Within DFT (r2SCAN), RbKBa3Fe4WO13 (space group P63mc) is found to have a maximum local magnetic moment of 3.75 μB, a magnetization of 0.00 T and an E(lowest non-FM order) − E(FM) of -441 meV per magnetic atom.
Within DFT (PBEsol), Nb2FeC (space group P63/mmc) (remark: the magnetic order is undecided) is found to have a maximum local magnetic moment of 1.52 μB, a magnetization of 0.00 T, a magnitude of the spin polarization at the Fermi level of 0.00 % and an E(lowest non-FM order) − E(FM) of -4 meV per magnetic atom.
CsRb3CaCr3Br6Cl6 (space group R-3, rhombohedral) was studied in r2SCAN+rVV10, where its maximum local magnetic moment equals 3.53 μB, its magnetization equals 0.25 T and its E(lowest non-FM order) − E(FM) equals 44 meV per magnetic atom.
Within DFT (r2SCAN), Sr3PtC2 (space group R-3m, rhombohedral) is found to have a maximum local magnetic moment of 0.27 μB and a magnetization of 0.00 T.